DFT results

HSE06 hybrid DFT run on 4H-SiC in P63mc, As on Si's site next to As on Si's site (remark: a level of As_Si–As_Si(0) may be missing) finished: Eb for n-type limit, EF = Ec (isolated defects minus complex) = -0.19 eV, Eb for neutral defects (isolated defects minus complex) = -0.19 eV
r2SCAN meta-GGA run on VMoAs2 in Pmc21, (010) surface, ending in As over V and, on the other side, ending in As over Mo finished: mean E_surf = 1.70 J/m², mean tensile surface stress τ (in-plane average) = -0.3 N/m